First-principles data

Cu2HgSnTe4 [I-4]
functional: Boltzmann transport at a constant relaxation time (r2SCAN's bands fitted to HSE06's, with spin-orbit coupling)
power factor S²σ at optimal electron doping at room temperature for a relaxation time of 10 fs: 4.6 μW/(cm K²)
peak thermoelectric power factor (PF) for electrons along the most favorable axis at room temperature with a constant relaxation time of 10 fs: 5.4 μW/(cm K²)
maximum p-type power factor at room temperature (τ = 10 fs): 4.4 μW/(cm K²)
doping-optimized p-type power factor along the most favorable axis at room temperature for a 10 fs scattering time: 4.4 μW/(cm K²)
S (undoped, T = 300 K): -158 μV K⁻¹
inertial (conductivity) effective mass at room temperature with 10²⁰ electrons/cm³: 0.29 m₀